First-principles data

The (010) surface of monoclinic MgAuBiTe3 (P2_1/m, monoclinic) (8.8-Å-thick slab) was studied in HSE, where its ionization energy equals 5.59 eV.
Within sX-LDA, the (010) surface of monoclinic InAlPAs (Cm, monoclinic) (6.1-Å-thick slab) is found to have an ionization energy of 5.77 eV.
The (110) surface of monoclinic CsMoO3 (P2_1/m, monoclinic) (8.0-Å-thick slab) was studied in r²SCAN, where its ionization energy equals 3.67 eV.
Within HISS, the (100) surface of monoclinic RbLiZnO2 (C2/m, monoclinic) (14.3-Å-thick slab) is found to have an ionization energy of 4.17 eV.
Within HSE, a neutral Fe vacancy in a sheet of FePd2O6 (36-atom cell) (remark: doubtful) is found to have an ionization energy of 8.16 eV.
Within r2SCAN+D3(BJ), the (001) surface of orthorhombic AlSiP3 (Pnma, orthorhombic) (6.1-Å-thick slab) is found to have an ionization energy of 5.36 eV.
Within HSE, the (100) surface of In4AlP4As (I-4m2) (4.1 Å film) is found to have an ionization energy of 5.63 eV.
The (101) surface of tetragonal RaCd2P2 (I4/mmm, tetragonal) (12.2-Å-thick slab) was studied in r²SCAN, where its ionization energy equals 4.64 eV.
Within LDA, a sheet of monoclinic PdGeSe4 (P2/m, monoclinic) (1 ML) is found to have an ionization energy of 5.63 eV.
Within GGA-PBEsol, the (001) surface of orthorhombic Ba3GeO (Pnma, orthorhombic) (3.7-Å-thick slab) is found to have an ionization energy of 2.26 eV.
A sheet of triclinic NbSe2IBr (P-1, triclinic) (1 ML) was studied in HSE12s, where its ionization energy equals 5.84 eV.
Within r2SCAN+rVV10, the (100) surface of monoclinic NaCoNi2O6 (C2/m, monoclinic) (9.3-Å-thick slab) is found to have an ionization energy of 6.77 eV.